| formula | space group | theory | remark | highest-frequency Γ mode without LO–TO splitting [1/cm] |
|---|---|---|---|---|
| CoAgSn₂ | P3̄m1 | PBEsol | without LO-TO splitting | 227 |